Simulation summary

triclinic LiAl(CO3)2·10H2O (P-1) | r²SCAN+rVV10 | volume: 8 Å³ per atom
Zn3InGaN4 (P63mc) | DFT (r2SCAN) | volume: 13 Å³ per atom
monoclinic thallium indium selenide Tl4In2Se5 (P21/c) | HSE06+D3 | volume: 28 Å³ per atom
trigonal thulium platinum scandium oxide TmPtScO5 (P3m1) | DFT (r2SCAN) | volume: 12 Å³ per atom
orthorhombic Y-Mo compound YMo5 (Cmcm) | DFT (r2SCAN) | volume: 18 Å³ per atom
triclinic manganese gallium oxide MnGa3O6 (P1) | r²SCAN+U | volume: 10 Å³ per atom
Mo2O5 (Pc) | r²SCAN+U | volume: 18 Å³ per atom
orthorhombic NiVO5As (Pnma) | r²SCAN+U | volume: 12 Å³ per atom